compound & space group & theory & volume [Å³/atom] \\
\hline
hexagonal CuLi2Si & P6_3/mmc & GGA-PBE & 14.9 \\
tetragonal Pt5SiH2 & P4/mmm & r²SCAN & 13.2 \\
hexagonal W2KrS4 & P-6m2 & r2SCAN+rVV10 & 24.2 \\
Hf2Ir2BiAs & P-4m2 & r2SCAN+rVV10 & 20.3 \\